Task: estimate the PBEsol+D3 result for a 2D sheet of SnS2 (two layers, parallel, S over S).
Answer: IP 6.82 eV

Task: estimate the r²SCAN+rVV10 result for SbTaC2 (P63mc) (remark: doubtful: it includes the strain energy of another functional's geometry).
Answer: formation enthalpy 0.58 eV atom⁻¹

Task: estimate the LDA result for a 2D sheet of MoSe2 (two layers, turned 180°, Se over Se).
Answer: IP 5.57 eV

Task: estimate the PET-OMAD-S (machine-learned potential) result for Na2BiSbS3Se (Imm2, No. 44) (1 + 1 superlattice).
Answer: highest phonon frequency at q = 0 for the cell used in the calculation 245.1 cm^-1

Task: estimate the PBE result for TaWSe2S2 (P3m1, No. 156) (4 + 4 superlattice) (remark: doubtful: it includes the strain energy of another functional's geometry).
Answer: formation enthalpy -0.81 eV atom⁻¹

Q: What does LDA give for a 2D sheet of GeSb2Te4 (remark: doubtful)?
A: The IP is 4.56 eV.

Q: What does PET-OMat-S+D3(BJ) (machine-learned potential) give for Ga2PSb (P-4m2, No. 115)?
A: The formation enthalpy is -0.18 eV atom⁻¹.

Task: estimate the r2SCAN result for Pt2GeSi (Pmc21, No. 26).
Answer: mean density of states in a window of roughly ±0.4 eV centred on EF 0.235 states/eV per atom

Task: estimate the LAK result for HfVO4 (Cmmm) (1 + 1 superlattice).
Answer: net magnetization 0.17 μB per atom

Task: estimate the PBEsol result for CuAu-type GaInP2.
Answer: mh* (harmonic average over directions) 0.130 m0

Task: estimate the r²SCAN+rVV10 result for MnP-type PdGe (Pnma) (remark: doubtful: it includes the strain energy of another functional's geometry).
Answer: formation enthalpy -0.43 eV atom⁻¹

Q: What does LDA give for a 2D sheet of TaS2?
A: The formation enthalpy is -1.23 eV atom⁻¹.